{"compound": "vitreous InGaZnO4", "system": "reaction In-O + NH3 → In-NH2 + H-O of one molecule with one In-O bond, at one 2.12 Å bond picked for a low transition state, with the attacked In bonded to 6 O, and the leaving O to 1 Zn and 2 In at angles of 116° and 138° to the bond, in the product", "method": "r2SCAN+rVV10", "remark": "a learned potential made the glass; other bonds change too", "distance from the attacked In to the leaving O [Å]": 2.84, "distance from the attacked In to the molecule's N [Å]": 2.19, "distance from the molecule's N to the transferred H [Å]": 1.86, "distance from the leaving O to the transferred H [Å]": 0.97}
{"compound": "amorphous In2O3", "system": "reaction In-O + HCl → In-Cl + H-O of one molecule with one In-O bond, at one 2.27 Å bond picked as typical, with the attacked In bonded to 5 O, and the leaving O to 4 In at angles of 89°, 92° and 115° to the bond, in the product", "method": "r2SCAN+rVV10", "remark": "a learned potential made the glass; other bonds change too; the molecule falls apart with no barrier", "distance from the attacked In to the leaving O [Å]": 3.83, "distance from the attacked In to the molecule's Cl [Å]": 2.70, "distance from the molecule's Cl to the transferred H [Å]": 3.64, "distance from the leaving O to the transferred H [Å]": 0.99}